DFT results

- amorphous InGaZnO4, O atom (bonded to 2 In and 1 Ga; 3.92 Å from the defect) at an O vacancy holding two H (charge +2; as one H on metal and a hydroxyl; the missing O was bonded to 2 In, 1 Ga and 1 Zn; nearest metals Ga at 2.0 Å, In at 2.2 Å, Zn at 2.5 Å, In at 2.5 Å and Zn at 3.2 Å): LAK on r2SCAN geometries (remark: such values missed their lab check; a learned potential made the glass) quadrupole coupling C_Q of ¹⁷O 3.65 MHz